Within optB86b-vdW, a neutral missing bromine atom (v_Br) (site 2 of 2) in CsNaPb2Br6 (R3) (pure-element reservoirs, 30-atom supercell) (remark: doubtful: it includes the strain energy of another functional's geometry) is found to have an E_form of 3.28 eV.
Substitutional phosphorus on the antimony site (P_Sb) in ThRhSb (F-43m) (sublattice concentration 1/8) was studied in DFT (PBEsol), where its substitutional energy equals 0.37 eV.